| Formula | Symmetry | Method | Remark | Result |
|---|---|---|---|---|
| WSSe/PtTeS van der Waals heterostructure | - | r2SCAN+rVV10 with HSE06 band edges | unreliable, as it has next to no gap; this method failed a lab check: barrier for holes | valence band offset ΔEv (positive if lower in WSSe) -1.03 eV |
| InTe | Fm-3m | r2SCAN+rVV10 | - | shear modulus 16 GPa; tensile modulus 44 GPa |